First-principles data

compound, space group, case, functional, interatomic distance of the most elongated B-As neighbor pair at 0% strain in tension [Å], interatomic distance of the most elongated B-As neighbor pair at 1% strain in tension [Å], interatomic distance of the most elongated B-As neighbor pair at 2.5% strain in tension [Å], interatomic distance of the most elongated B-As neighbor pair at 5% strain in tension [Å], interatomic distance of the most elongated B-As neighbor pair at 7.5% strain in tension [Å], interatomic distance of the most elongated B-As neighbor pair at 10% strain in tension [Å]
boron arsenide (BAs), F-43m, "stretched along [111] with all other stress components relaxed to a constant 2 GPa hydrostatic tension, stress and strain in excess of their hydrostatic values", DFT (r2SCAN), 2.083, 2.099, 2.126, 2.174, 2.229, 2.290